SevenNet-0 (machine-learned potential) run on RuPdNiSi6 in I4mm, No. 107 finished: lowest zone-centre optic mode frequency (negative when imaginary) = -45.90 cm^-1
PET-MAD-S 1.6+D3(BJ) (machine-learned potential) run on strontium titanate in R3m, No. 160 finished: lowest zone-centre optic mode frequency (negative when imaginary) = 58.02 cm^-1
PBEsol run on LiRhSc2 in Fm-3m, No. 225 finished: lowest zone-centre optic mode frequency (negative when imaginary) = 151.1 cm^-1
PET-OMAD-S (machine-learned potential) run on In2AlP2Sb in Imm2, No. 44 finished: lowest zone-centre optic mode frequency (negative when imaginary) = 53.50 cm^-1
PBEsol run on rhombohedral Al4C3 in R-3m, +1.5% biaxial strain in the (11-20) plane finished: lowest zone-centre optic mode frequency (negative when imaginary) = 166.6 cm^-1, direction-averaged optical dielectric constant = 8.239, directionally averaged long-wavelength refractive index = 2.870 [experimental value: unstrained Al4C3 (hexagonal, R-3m): refractive index = 2.7 (at 589 nm)]
LDA run on Mg2AsI in R3m, No. 160, -1.5% (0001) biaxial strain finished: lowest zone-centre optic mode frequency (negative when imaginary) = 35.51 cm^-1
Stillinger-Weber (force field) run on HgCd3S2Se2 in P3m1, +3% biaxial strain in the (0001) plane finished: lowest zone-centre optic mode frequency (negative when imaginary) = 45.91 cm^-1
optB88-vdW run on L12 FeCu3 in Pm-3m, No. 221 (remark: not the ground state) finished: lowest zone-centre optic mode frequency (negative when imaginary) = 149.3 cm^-1
PBEsol run on Pt2NCl in P-4m2, No. 115, -1.6% (001) biaxial strain finished: lowest zone-centre optic mode frequency (negative when imaginary) = 100.9 cm^-1
MACE-MPA-0 (machine-learned potential) run on In3GaP4 in Cm, No. 8, cell parameters taken from In3GaAs4 finished: lowest zone-centre optic mode frequency (negative when imaginary) = 65.32 cm^-1
SevenNet-0+D3(BJ) (machine-learned potential) run on Sc2InGaO6 in P-6m2, No. 187 finished: lowest zone-centre optic mode frequency (negative when imaginary) = -126.8 cm^-1
PBEsol run on CuBS2 in I-42d, No. 122, +1.2% (001) biaxial strain finished: lowest zone-centre optic mode frequency (negative when imaginary) = 94.98 cm^-1, direction-averaged optical dielectric constant = 8.512, directionally averaged long-wavelength refractive index = 2.917
PBEsol run on Sb5GaN4As2 in P31m, on the lattice of In5GaN4As2 finished: lowest zone-centre optic mode frequency (negative when imaginary) = -81.56 cm^-1
PBEsol run on rock-salt hafnium nitride, (001) biaxial strain, ε∥ = +2.4%, ε⊥ = 0 finished: lowest zone-centre optic mode frequency (negative when imaginary) = 441.8 cm^-1
MACE-MPA-0 (machine-learned potential) run on Ir3Pb in Pm-3m, No. 221 finished: lowest zone-centre optic mode frequency (negative when imaginary) = 54.52 cm^-1
PET-OMat-S (machine-learned potential) run on Li2FeP2Se6 in P312, No. 149 finished: lowest zone-centre optic mode frequency (negative when imaginary) = 49.46 cm^-1
SevenNet-0 (machine-learned potential) run on LiMg2Cd3O8 in R3m, No. 160 finished: lowest zone-centre optic mode frequency (negative when imaginary) = 45.99 cm^-1
PBE run on cubic potassium hexafluorosilicate, (001) biaxial strain, ε∥ = +3%, ε⊥ = 0 finished: lowest zone-centre optic mode frequency (negative when imaginary) = -37.60 cm^-1, direction-averaged optical dielectric constant = 1.808, directionally averaged long-wavelength refractive index = 1.345, refractive index difference ne − no = -0.002 [experimental value: unstrained K2SiF6 (hieratite, cubic, Fm-3m): refractive index = 1.339 (at 589 nm)]
LDA run on Si in Ia-3, +2% biaxial strain in the (001) plane finished: lowest zone-centre optic mode frequency (negative when imaginary) = 152.5 cm^-1
PBE run on beta-lead dioxide, -2% [001] uniaxial strain finished: lowest zone-centre optic mode frequency (negative when imaginary) = 32.84 cm^-1
PET-OMAD-S (machine-learned potential) run on LiCuIn2Se4 in I-4, No. 82 finished: lowest zone-centre optic mode frequency (negative when imaginary) = 56.85 cm^-1
PBEsol run on BaSrHf2O6 in P4/mmm, on the lattice of BaSrTi2O6 finished: lowest zone-centre optic mode frequency (negative when imaginary) = -164.0 cm^-1, direction-averaged optical dielectric constant = 4.647, directionally averaged long-wavelength refractive index = 2.156, refractive index difference ne − no = 0.001
PBE run on Mg2In2O5 in P63/mmc, No. 194 finished: lowest zone-centre optic mode frequency (negative when imaginary) = 37.97 cm^-1, direction-averaged optical dielectric constant = 4.062, directionally averaged long-wavelength refractive index = 2.015
PET-MAD-S 1.6 (machine-learned potential) run on AlCu in P-6m2, No. 187, +2% [1-100] uniaxial strain finished: lowest zone-centre optic mode frequency (negative when imaginary) = 181.9 cm^-1
PET-OMat-S (machine-learned potential) run on sodium hexachloroniobate, 2D slab, +3% equibiaxial in-plane strain finished: lowest zone-centre optic mode frequency (negative when imaginary) = 10.04 cm^-1
EAM (force field) run on Fe3Pb2 in R-3m finished: lowest zone-centre optic mode frequency (negative when imaginary) = 57.78 cm^-1
SevenNet-0 (machine-learned potential) run on ScHfC2 in R-3m finished: lowest zone-centre optic mode frequency (negative when imaginary) = 173.1 cm^-1
PBE run on D03 Mg3La finished: lowest zone-centre optic mode frequency (negative when imaginary) = 161.0 cm^-1
PET-MAD-S 1.6 (machine-learned potential) run on PbBiScTe4 in I-4m2, No. 119 finished: lowest zone-centre optic mode frequency (negative when imaginary) = -45.22 cm^-1
vdW-DF-cx run on barium triselenide in P-421m, No. 113, +1.5% (001) biaxial strain finished: lowest zone-centre optic mode frequency (negative when imaginary) = 55.84 cm^-1
rev-vdW-DF2 run on SbBN2 in P-3m1 finished: lowest zone-centre optic mode frequency (negative when imaginary) = 10.53 cm^-1
SevenNet-0 (machine-learned potential) run on NbNBr in Pmn21 finished: lowest zone-centre optic mode frequency (negative when imaginary) = 41.11 cm^-1